DFT results

## CaNb2O4 in Pbcm
harmonic phonons in HSE06 (as a correction to r²SCAN's) results
mean phonon wavenumber at the HSE06 level: 389 cm-1
HSE06 zero-point energy: 72.4 meV/atom
lowest phonon frequency at cell-doubling wavevectors (HSE06, negative if imaginary): 32 cm-1
maximum phonon frequency (HSE06): 732 cm-1
per-axis RMS thermal displacement of O atoms at 0 K from HSE06: 0.0496 Å
HSE06 mean force constant of O: 224 N/m